Computed values

Compound, Space group, Functional, Remark, Energy of mixing from Ba3NAs and Ba3NP in the Pm-3m structure [meV/atom]
Ba6N2AsP, No. 225, DFT (r2SCAN), doubtful: the cell and its end members may not have kept one structure, 0.437